With GLLB-SC, we obtain for trigonal Cd$_{2}$ZnS$_{2}$Se (P3m1, No. 156) (+2.25% biaxial strain in the (0001) plane, other dimensions held) an electron effective mass m* of 0.15 mₑ. With revTPSS, we obtain for cubic perovskite YAlO3 (Pm-3m) an electron effective mass m* of 0.45 mₑ. With PBEsol, we obtain for rhombohedral Zr$_{3}$Ge$_{3}$N$_{8}$ (R3, No. 146) an electron effective mass m* of 1.62 mₑ. With mBJ, we obtain for AuLiTe4 (P2/c) an electron effective mass m* of 0.23 mₑ.